Calculated properties

Q: What does HSE06 give for Cu$_2$Zn$_4$GeSi (No. 187) (in the Rh$_2$Zn$_4$GeSi lattice)?
A: The theoretical band-gap energy is 0.00 eV.

Q: What does PBEsol give for Hg2Cd3S4Se (R3m) (+1% biaxial strain in the (0001) plane) (remark: without LO-TO splitting)?
A: The highest optical phonon frequency at Γ is 284 cm^-1.

Task: estimate the optB86b-vdW result for Sc$_2$ZnGeO$_6$ (No. 146).
Answer: formation energy per atom -2.74 eV atom⁻¹

Task: estimate the optB86b-vdW result for Mn$_3$HgS$_3$Te (No. 25) (remark: not the ground state).
Answer: net magnetic moment μ 1.86 Bohr magnetons per atom